DFT results

zircon (ZrSiO4), La_{Zr} center
functional: r2SCAN meta-GGA
nearest-neighbour distance dNN of La (neighbour: O), charge 0: 2.29 Å
lanthanum displacement from the lattice site in the 0 charge state: 0.03 Å